Calculated properties

At the rev-vdW-DF2//r²SCAN+rVV10 level, MoO2Cl2 on fluorinated r-SnO2(110) with terminal and bridging F densities of 4.7 and 4.7 nm⁻² (coverage 0.78 per nm², reacted: MoO2FCl2 (with F from the surface, on F and Sn)) (remark: not checked against measurements; depends on the slab's thickness; other products may be lower) shows a reactive chemisorption energy, gas-phase reference (negative = exothermic) of -0.58 eV.
According to vdW-DF2, SiHMe3 adsorbed on Mo(110), with half a layer of O in threefold hollows (2×1) (coverage 0.89 per nm², reacted: split into SiC3H9 (on O) and H (on Mo), 1 Si-H bond opened) (remark: not checked against measurements; other products may be lower) has a reactive chemisorption energy, gas-phase reference (negative = exothermic) of -1.27 eV.